First-principles data

| Crystal | Case | Functional | Remark | Result |
|---|---|---|---|---|
| AlN(10-10), with one NH2 on each top Al and one H on each top N, after replacing 4.3 NH2 per nm² by F | in-plane supercell area: 0.93 nm2 | r²SCAN+rVV10 | from a provisional projection | mean ICOHP in the starting surface of the aluminum–nitrogen back bonds that remain intact, surface Al subsequently bonded to 1 added F -5.41 eV; final-state average ICOHP of the unbroken back bonds to N of surface Al atoms having 1 added F neighbours -5.51 eV |
| rearranged form of amorphous Si3N4 with F and NH, after replacing 2.6 N per nm² by 3 F each | in-plane supercell area: 1.16 nm2 | r²SCAN+rVV10 | a rebuilt layer, which a real surface needn't reach; from a provisional projection; one patch of a glass that a learned potential made | mean ICOHP in the starting surface of the silicon–nitrogen back bonds that remain intact, surface Si subsequently bonded to 1 added F -7.90 eV; final-state average ICOHP of the unbroken back bonds to N of surface Si atoms having 1 added F neighbours -8.41 eV |
| TiN (100) surface, bare before adsorption, with 8.4 × 10¹⁴ H atoms/cm² adsorbed | in-plane supercell area: 0.71 nm2 | r²SCAN+rVV10 | a rebuilt layer, which a real surface needn't reach; from a provisional projection | mean ICOHP in the starting surface of the titanium–nitrogen back bonds that remain intact, surface Ti subsequently bonded to 1 added H -3.38 eV; final-state average ICOHP of the unbroken back bonds to N of surface Ti atoms having 1 added H neighbours -3.54 eV |